compound & space group & system & functional & total magnetic moment per atom [μB per atom] \\
\hline
Ru$_6$Cd$_5$P & No. 71 & external pressure of 10 GPa & HSE06 & 0.41 \\